crystal	symmetry	system	functional	remark	result
ScZr2Zn3	P4/mmm	neutral Zr vacancy, 24-atom cell	HSE06	-	DOS within ~0.4 eV of E_F 0.584 states/eV per atom
orthorhombic Cs2HgTe2	Ibam, orthorhombic	-	MACE-MPA-0+D3(BJ) (machine-learned potential)	-	Debye temperature Θ_D from the average sound velocity 105.6 K
tetragonal BaPbCl4	P4/mmm, tetragonal	(101) surface, 8.2 Å thick film	PET-OMat-S (machine-learned potential)	-	surface energy σ 0.14 J m-2
La5Ag4Sn	P4/mmm	-	HSE06	-	DOS within ~0.2 eV of E_F 0.753 states/eV per atom
tetragonal ScZrIn	I4mm, tetragonal	-	LDA	-	DOS within ~0.2 eV of E_F 0.732 states/eV per atom; mean Fermi velocity ⟨v_F⟩ 3.369 10⁵ m/s
rhombohedral La2AsSe	R-3m, rhombohedral	neutral lanthanum self-interstitial (La_i), 28-atom supercell	r2SCAN	-	maximum host-atom displacement Δr_max 0.400 Å
rhombohedral Sc2SiTe	R-3m, rhombohedral	-	r2SCAN	-	volume 23.2 A^3/atom
monoclinic Ba4Mg4Bi2SbAsH4	Pm, monoclinic	-	r2SCAN	-	ρ_calc 5.128 g/cm³; average nearest-neighbor distance 2.731 Å; unit-cell edge length b 4.626 Å; lattice parameter c 9.571 Å; lattice parameter β (conventional cell) 90.03 °; average distance from Sb to its 4 nearest neighbors 2.884 Å
monoclinic WCr5	C2/m, monoclinic	(110) surface, 11.0 Å thick film	PBEsol	-	E_vac − E_F 4.24 eV
tetragonal MgV2Ga4	I4/mmm, tetragonal	neutral gallium vacancy defect (Va_Ga), 28-atom supercell	HISS	-	DOS within ~0.4 eV of E_F 0.324 states/eV per atom
Y8InSn5	I-4	-	HSE06	-	DOS within ~0.4 eV of E_F 0.392 states/eV per atom
Hf6PtSn	Pm-3	neutral Hf-on-Pt antisite, 32-atom cell, from the pure elements	MACE-MPA-0 (machine-learned potential)	-	formation energy E_f 2.68 eV
ScSb3Se3Te3	Cm	Pb substituting for Sb (site 2 of 3), 1 in 9	r²SCAN+D3(BJ)	-	lattice constant a 7.079 Å; unit-cell edge length b 4.088 Å; lattice parameter c 20.39 Å; average distance from the impurity site to the 6 nearest atoms 3.109 Å; change in cell volume per atom 0.568 %
orthorhombic ScNiP	Pnma, orthorhombic	(100) surface, 9.4 Å thick film	LDA	doubtful: it includes the strain energy of another functional's geometry	surface energy σ 2.41 J m-2
VRuCoGa	F-43m	-	r2SCAN	-	volume 12.7 A^3/atom
monoclinic MgCd6Te7	Cm, monoclinic	antimony-on-cadmium substitution (Sb_Cd) (site 3 of 3), sublattice concentration 1/12	PBEsol	doubtful: it relaxed to a cell whose proportions differ from the given one's by over 8%	energy of substitution 2.16 eV
trigonal Ru4RhNi	P3m1, trigonal	(11-20) surface, 4.0 Å thick film	HISS	-	computed electronic band gap 0.00 eV
hexagonal MgCu3Zn2	P63/mmc, hexagonal	(10-10) surface, 3.6 Å thick film	optPBE-vdW	doubtful: it includes the strain energy of another functional's geometry	surface energy σ 1.21 J m-2
rhombohedral Nb6C3N	R3, rhombohedral	phosphorus-on-carbon substitution (P_C) (site 1 of 3), sublattice concentration 1/12	r2SCAN	-	lattice constant a 5.466 Å; lattice parameter c 15.24 Å; average distance from the impurity site to the 6 nearest atoms 2.382 Å; change in cell volume per atom 2.183 %
tetragonal FePdNi	I4mm, tetragonal	-	r²SCAN+rVV10	-	DOS within ~0.4 eV of E_F 0.713 states/eV per atom; spin polarisation of the electronic states near the Fermi level -58.81 %; maximum spin magnetic moment on a single atom 3.172 μB
KIrS2	R-3m	(11-20) surface, 5.6 Å film	mBEEF	-	computed electronic band gap 0.00 eV
TbRuGa3	Pm-3m	Ag substituting for Ru, 1 in 6	HSE06	doubtful	total spin moment per cell 36.54 μB
tetragonal Pt3Al	P4/mbm, tetragonal	rhodium-on-aluminum substitution (Rh_Al), sublattice concentration 1/8	OFR2	-	DOS within ~0.4 eV of E_F 0.809 states/eV per atom
orthorhombic BaCaCdPAs	Cmc21, orthorhombic	(100) surface, 8.7 Å thick film	BEEF-vdW	-	EA 3.20 eV